At the HISS+SOC level, the (110) surface of Sr2SbBr in I41/amd (9.2 Å film) shows an electron affinity of 2.4 eV.
According to PBEsol, the (11-20) surface plane of BaMgAsH in #156 (4.5 Å film) has an electron affinity of 2.3 eV.
At the PBEsol level, the point defect N_O (next to 2 Mn and 1 Pd) in a sheet of MnPdO4 (1 in 24) (remark: not the ground state; doubtful) shows an electron affinity of 6.8 eV.
According to HSE06, a 2D form of Si2Te in #63 (1 layer) (remark: doubtful) has an electron affinity of 4.1 eV.
According to HSEsol, the (110) surface plane of fluorite-type RaF2 (6.7 Å film) has an electron affinity of 0.8 eV.
According to HSE06, the (010) surface plane of BeCuGaSe3 in #8 (3.8 Å film) has an electron affinity of 3.3 eV.
At the SG4 level, the (001) surface plane of KICl2 in #15 (13.0 Å film) shows an electron affinity of 3.7 eV.
At the WC level, the (110) surface plane of CdCN2 in #122 (10.3 Å film) shows an electron affinity of 3.5 eV.
At the vdW-DF3-opt1 level, the (100) surface plane of ordered Ga0.2Al0.8As0.2Sb0.8 in #44 (8.6 Å film) shows an electron affinity of 4.2 eV.
At the LDA level, the (110) surface of Sn2OFBr in Cmme (5.1 Å film) shows an electron affinity of 2.9 eV.
According to r²SCAN+D3(BJ), a 2D form of CuI in #164 (3 layers) has an electron affinity of 2.6 eV. Measurements on CuI (F-43m) find an electron affinity of 3 eV.
According to optB88-vdW, a (110)-oriented film of Au4Si (about 8 Å thick, with Ag for the outermost Au) has an electron affinity of 4.2 eV.
At the N12 level, the (001) surface plane of wolframite-type InVO4 (9.8 Å film) shows an electron affinity of 5.1 eV.
According to r2SCAN, the (11-20) surface plane of RbLiPdF6 in #149 (5.2 Å film) has an electron affinity of 6.8 eV.
According to HSE06, the (010) surface plane of ordered Rb0.4Na0.6Br in #12 (6.7 Å film) has an electron affinity of 1.8 eV.
According to r2SCAN, the neutral point defect Ga_Al in a sheet of GaAlS3 (20-atom cell) has an electron affinity of 4.3 eV.
At the HSE06@PBE level, a 2D form of ordered As2S1.5Te1.5 in #8 (2 layers) (remark: doubtful) shows an electron affinity of 5.5 eV.
At the LDA level, a 2D form of Sb2SeTe2 in #10 (2 layers) shows an electron affinity of 4.8 eV.
At the optB88-vdW level, the (001) surface plane of BaAg2HfSe4 in #23 (8.5 Å film) shows an electron affinity of 3.9 eV.
According to r2SCAN, the (100) surface plane of Ga4Al2AsSb5 in #5 (12.8 Å film) has an electron affinity of 4.2 eV.
At the HISS+SOC level, the (100) surface of InGa3Al2As6 in C2 (18.2 Å film) shows an electron affinity of 4.0 eV.
At the HSEsol level, a (11-20)-oriented film of Cs2KI3 (about 10 Å thick ({110} on the underlying cubic axes)) shows an electron affinity of 1.4 eV.
At the optB88-vdW level, the (110) surface of KAuC2 in P4/mmm (14.9 Å film) shows an electron affinity of 3.3 eV.
At the LDA level, a 2D form of ordered ZrSe1.5Te0.5 shows an electron affinity of 5.3 eV.
At the PBEsol level, the (11-20) surface plane of BeZn2Te3 in #156 (6.3 Å film) shows an electron affinity of 4.0 eV.
According to PBEsol, a (11-20)-oriented film of MgCu2Se2 (about 8 Å thick (on the ordered crystal's own axes)) has an electron affinity of 4.1 eV.
According to HSE06, the neutral point defect Se_Sn in a sheet of Hf2SnSe6 (36-atom cell) has an electron affinity of 5.2 eV.
According to HSE06, the (001) surface of Sr4CaO5 in I4/m (10.1 Å film) has an electron affinity of 0.8 eV.
According to PBEsol, the (11-20) surface plane of ordered Ga0.6Al0.4P0.2Sb0.8 in #160 (4.2 Å film) has an electron affinity of 3.8 eV.
According to HSE03, the (100) surface plane of Ba2CdB2O6 in #12 (8.5 Å film) has an electron affinity of 1.1 eV.
At the PBEsol level, the (010) surface plane of ScBi2S4Cl in #12 (9.8 Å film) shows an electron affinity of 4.7 eV.
According to r²SCAN+D3(BJ)-ATM, the (110) surface plane of ordered Sr0.75Ca0.25S in #123 (8.8 Å film) has an electron affinity of 1.8 eV.